Simulation summary

We ran DFT (r2SCAN) on Ir4Zn [I4/m] and found that its energy of formation is -0.07 eV/atom. We ran r2SCAN+rVV10 on K3BiO [Cm] and found that its energy of formation is -0.98 eV/atom.